We ran r2SCAN meta-GGA on a (101) slab of tetragonal Rh3Ti2Y [P4/mmm] (8.8 Å thick film) and found that its work function φ is 3.59 eV.

When In(Pd) in monoclinic PdTe5 [P2/m] (sublattice concentration 1/4) is calculated with PET-OMat-S (machine-learned potential), the substitution energy is 0.61 eV.

When a (110) slab of tetragonal ZnCuLa4 [P4/mmm] (5.2 Å thick film) is calculated with HSE06 hybrid DFT, the work function φ is 2.82 eV.

When the (100) surface of NaMg2InSe4 [I-42m] (9.4 Å film) is calculated with HISS, the EA is 3.88 eV.